r²SCAN on r²SCAN+rVV10 geometries gives an O atom (bonded to Mo, and to Ga of the surface; one of 2 alike) of intact adsorbed MoO2Cl2 on GaAs(110) (clean surface) (coverage 0.74 per nm²) a Bader charge of O (ground state) of -0.92 e. r²SCAN on r²SCAN+rVV10 geometries gives a surface O atom (bonded to 3 Hf; 3.8 Å below the adsorbate-free surface's top heavy atom) beside intact adsorbed MoOCl4 on amorphous HfO2 with a surface OH density of 6.7 nm⁻² (coverage 0.84 per nm²) (remark: one small patch, and a learned potential made the glass; at best metastable, as a reacted form is lower; a bond of the surface opens) a Bader charge of O (ground state) of -1.28 e and a Bader charge of O (with the core hole, counting its charge) of -0.78 e. r²SCAN on r²SCAN+rVV10 geometries gives an O atom (bonded to S) of intact adsorbed MeSO3H on dehydrated amorphous SiO2 with strained, exposed Si sites and 1.4 free OH/nm² (coverage 0.69 per nm²) (remark: one small patch, and a learned potential made the glass; the surface is metastable, as it has a lower form; at best metastable, as a reacted form is lower) a Bader charge of O (ground state) of -1.28 e, a Bader charge of O (with the core hole, counting its charge) of -0.69 e and an adsorbate's gain of Bader electrons with the core hole (which overstates the charge transfer) of 0.11. r2SCAN predicts that Si on Zr's site next to interstitial H in monoclinic ZrO2 in P21/c (charge +1) has a Bader charge of O (one atom 1.2 Å from the defect's centre) of -1.52 e, a Bader charge of O (one atom 1.9 Å from the defect's centre) of -1.40 e, a Bader charge of O (mean over 2 atoms 2.2 Å from the defect's centre) of -1.51 e, a Bader charge of O (one atom 2.5 Å from the defect's centre) of -1.29 e, a Bader charge of O (one atom 2.6 Å from the defect's centre) of -1.48 e and a Bader charge of O (one atom 2.7 Å from the defect's centre) of -1.30 e.